Simulation summary

compound & case & theory & remark & result \\
\hline
a-InGaZnO (In:Ga:Zn = 2:1:1) & Ga atom (bonded to 4 O; 2.56 Å from the defect) at an O vacancy (charge +2; the missing O was bonded to 1 In and 2 Ga; nearest metals Ga at 2.3 Å, In at 2.5 Å, Ga at 2.6 Å, In at 3.1 Å and In at 3.6 Å) & LAK on r2SCAN geometries & such values missed their lab check; a learned potential made the glass & ⁷¹Ga quadrupole coupling constant (C_Q) 22.8 MHz \\
amorphous gallium zinc oxide with an atomic Ga:Zn ratio of 1:5 & Ga atom (bonded to 4 O at 1.78 to 1.97 Å), pristine, quenched model 1 & r2SCAN meta-GGA & such values missed their lab check; a learned potential made the glass & ⁷¹Ga quadrupole coupling constant (C_Q) 26.7 MHz; η$_{Q}$ 0.34 \\
a-InGaZnO (In:Ga:Zn = 1:3:2) & Ga atom (bonded to 4 O at 1.84 to 1.94 Å), pristine, quenched model 1 & r2SCAN with semicore states & such values missed their lab check; a learned potential made the glass & ⁷¹Ga quadrupole coupling constant (C_Q) 18.1 MHz \\
amorphous Ga-Zn oxide (Ga:Zn = 5:1) & Ga atom (bonded to 4 O and 1 H; to 5 O without the defect; 1.94 Å from the defect) at an O vacancy holding one H (charge +1; as H on metal; the missing O was bonded to 2 Ga and 1 Zn; nearest metals Ga at 1.9 Å, Ga at 2.0 Å, Ga at 3.2 Å, Ga at 3.3 Å and Zn at 3.5 Å) & HSE06 on r2SCAN geometries & such values missed their lab check; a learned potential made the glass & ⁷¹Ga quadrupole coupling constant (C_Q) -23.6 MHz \\
amorphous In-Ga oxide (In:Ga = 3:1) & Ga atom (bonded to 4 O at 1.83 to 1.88 Å), defect-free, quenched sample 4 & HSE06 on r2SCAN geometries & such values missed their lab check; a learned potential made the glass & ⁷¹Ga quadrupole coupling constant (C_Q) 14.6 MHz \\
InGaZnO$_{4}$ (amorphous, low density, 5.53 g/cm³) & Ga atom (neighbours O at 1.82, 1.83 and 1.87 Å; H at 1.62 Å; nearest metal Ga at 3.05 Å; 1.62 Å from the defect) at an O vacancy holding one H (charge -1; as H on metal; the missing O was bonded to 1 In, 1 Ga and 1 Zn; nearest metals Ga at 1.8 Å, Zn at 1.9 Å, In at 2.6 Å, Ga at 2.8 Å and Ga at 3.4 Å) & HSE06 on r2SCAN geometries & such values missed their lab check; a learned potential made the glass; metals trap two of the electrons, and in HSE06 such forms are almost never as stable as charge +1 & ⁷¹Ga quadrupole coupling constant (C_Q) 11.2 MHz; η$_{Q}$ 0.40 \\
amorphous indium gallium oxide with an atomic In:Ga ratio of 1:1 & Ga atom (bonded to 5 O; 3.28 Å from the defect) at an O vacancy (charge +2; the missing O was bonded to 2 In and 1 Ga; nearest metals In at 2.1 Å, In at 2.7 Å, Ga at 3.0 Å, Ga at 3.1 Å and Ga at 3.2 Å) & HSE06 on r2SCAN geometries & such values missed their lab check; a learned potential made the glass; includes a lasting rearrangement of the glass & ⁷¹Ga quadrupole coupling constant (C_Q) -9.1 MHz \\
amorphous gallium zinc oxide with an atomic Ga:Zn ratio of 2:1 & Ga atom (with a share of the trapped electrons; neighbours O at 1.88, 1.90 and 1.95 Å; nearest metal Ga at 2.40 Å; 2.98 Å from the defect) at an O vacancy holding one H (charge -1; as H on metal; the missing O was bonded to 3 Ga; nearest metals Ga at 1.9 Å, Ga at 1.9 Å, Ga at 2.3 Å, Zn at 3.2 Å and Ga at 3.3 Å) & HSE06 on r2SCAN geometries & such values missed their lab check; a learned potential made the glass; metals trap two of the electrons, and in HSE06 such forms are almost never as stable as charge +1 & ⁷¹Ga quadrupole coupling constant (C_Q) 22.3 MHz; η$_{Q}$ 0.48 \\